DFT results

Formula; Case; Functional; Average distance from each atom to its closest neighbor [Å]; Height difference Δz between the highest and lowest atoms [Å]; Substituent–host NN distance in the slab [Å]
LaY4Au5; (110)-oriented slab, approx. thickness 10 Å, Ag instead of the outermost Au; DFT (PBEsol); 2.946; 7.800; 2.939